Computed values

PtRuTe4 [P2/m] by DFT (r2SCAN) → mean atomic volume 25 Å^3/atom
Cl4 O3 Se2 [P3, no. 143] by r²SCAN+D4 → ρ 2.41 g cm⁻³
O5 V1 Y2 [C2/c, no. 15] by r²SCAN+U (remark: the magnetic order is undecided) → magnetic moment per atom 0.0 μB/atom
Rb2PdCl4 [I4/mmm] by DFT (r2SCAN) → mean atomic volume 29 Å^3/atom
Ce1 Cs2 I6 Na1 [Fm-3m, no. 225] by r²SCAN+U → E_form -1.7 eV/atom
Cu1 Li2 O2 [Immm, no. 71] by DFT (r2SCAN) → ρ 3.73 g cm⁻³ [measured: density = 3.68 g/cm³ (single crystal, X-ray diffraction)]
Ba1 Br3 K1 [R-3, no. 148] by r²SCAN+rVV10 → mean atomic volume 41 Å^3/atom
Al4 Ce1 Pt4 [I4/mmm, no. 139] by DFT (r2SCAN) (remark: the magnetic order is undecided) → magnetic moment per atom 0.1 μB/atom